Calculated properties

one Nb atom on a free-standing octahedral (1T) HfSe2 monolayer missing one Se atom from its upper face by r²SCAN+rVV10 (remark: this method missed its lab check) -> E_ads at the most favorable site, referenced to the isolated atom, positive for binding 4.65 eV, adsorption energy at the most stable site relative to bulk Nb, negative if more stable than the bulk 2.11 eV
Ta single atom on defective free-standing 1H-MoSe2 monolayer with a seven-atom vacancy (1 Mo + its 6 Se neighbours) by r²SCAN+rVV10 (remark: this method missed its lab check; includes a lasting relaxation of the sheet; the empty opening is metastable) -> E_ads at the most favorable site, referenced to the isolated atom, positive for binding 9.83 eV, penetration transition-state energy vs. free atom -8.83 eV, adsorption energy at the most stable site relative to bulk Ta, negative if more stable than the bulk -1.52 eV, transition-state energy of through-layer migration, bulk tantalum as reference -0.52 eV, most favorable site energy, adatom on the perfect sheet as reference -7.31 eV, ΔETS for passing through the sheet (ref. adatom on pristine sheet) -6.31 eV
Al in Fm-3m, F-N pair (F off-centre on a vacant Al site and interstitial N), 108-site supercell by DFT-r2SCAN (remark: not checked against measurements; may include binding to the vacancy beside F; the interaction reaches far, so further shells and periodic images may matter) -> maximum binding energy among the configurations examined (attraction positive) 0.383 eV
one Co atom on free-standing pristine monolayer h-BN, at 6% biaxial tension by r²SCAN+rVV10 (remark: this method missed its lab check) -> E_ads at the most favorable site, referenced to the isolated atom, positive for binding 1.01 eV, penetration transition-state energy vs. free atom 1.05 eV, adsorption energy at the most stable site relative to bulk Co, negative if more stable than the bulk 3.89 eV, transition-state energy of through-layer migration, bulk cobalt as reference 5.94 eV
Cu in Fm-3m, W_Cu + C_i defect complex, supercell of 108 sites, pair distance 4.09 Å, 1 shared host neighbour, C with 6 neighbouring Cu by PBEsol on rescaled r²SCAN geometries (remark: not checked against measurements) -> Eb (positive if bound) 0.028 eV
single Cd atom on freestanding pristine monolayer 1H-MoSe2 by RPBE on r²SCAN+rVV10 geometries (remark: the same calculation in r2SCAN+rVV10 missed its lab check) -> E_ads at the most favorable site, referenced to the isolated atom, positive for binding -0.16 eV, penetration transition-state energy vs. free atom 6.20 eV
single Ru atom on Se-deficient freestanding monolayer GaSe, one Se atom removed from the top surface by RPBE on r²SCAN+rVV10 geometries (remark: the same calculation in r2SCAN+rVV10 missed its lab check) -> E_ads at the most favorable site, referenced to the isolated atom, positive for binding 6.14 eV, most favorable site energy, adatom on the perfect sheet as reference -5.02 eV
one Mo atom on free-standing pristine graphene, at 4% biaxial tension by RPBE on r²SCAN+rVV10 geometries (remark: the same calculation in r2SCAN+rVV10 missed its lab check) -> E_ads at the most favorable site, referenced to the isolated atom, positive for binding -0.02 eV, penetration transition-state energy vs. free atom 4.95 eV
single lead atom on free-standing graphene with a triple vacancy by RPBE on r²SCAN+rVV10 geometries (remark: the same calculation in r2SCAN+rVV10 missed its lab check) -> E_ads at the most favorable site, referenced to the isolated atom, positive for binding 3.18 eV, penetration transition-state energy vs. free atom -0.83 eV, most favorable site energy, adatom on the perfect sheet as reference -3.21 eV, ΔETS for passing through the sheet (ref. adatom on pristine sheet) -0.86 eV
one Pt atom on a free-standing octahedral (1T) PtS2 monolayer missing one S atom from its upper face by r²SCAN+rVV10 (remark: this method missed its lab check) -> E_ads at the most favorable site, referenced to the isolated atom, positive for binding 5.95 eV, penetration transition-state energy vs. free atom -2.10 eV, adsorption energy at the most stable site relative to bulk Pt, negative if more stable than the bulk 0.16 eV, transition-state energy of through-layer migration, bulk platinum as reference 4.01 eV, most favorable site energy, adatom on the perfect sheet as reference -2.42 eV, ΔETS for passing through the sheet (ref. adatom on pristine sheet) 1.42 eV
isolated Al atom on suspended defect-free graphene, strained 6% biaxially in tension by r²SCAN+rVV10 (remark: this method missed its lab check) -> E_ads at the most favorable site, referenced to the isolated atom, positive for binding 1.54 eV, penetration transition-state energy vs. free atom 3.95 eV, adsorption energy at the most stable site relative to bulk Al, negative if more stable than the bulk 2.20 eV, transition-state energy of through-layer migration, bulk aluminum as reference 7.69 eV
free-standing h-BN monolayer with one B vacancy and one W adatom, at 4% biaxial tensile strain by rev-vdW-DF2 on r²SCAN+rVV10 geometries (remark: the same calculation in r2SCAN+rVV10 missed its lab check) -> E_ads at the most favorable site, referenced to the isolated atom, positive for binding 11.06 eV, penetration transition-state energy vs. free atom -10.61 eV, most favorable site energy, adatom on the perfect sheet as reference -10.62 eV, ΔETS for passing through the sheet (ref. adatom on pristine sheet) -10.17 eV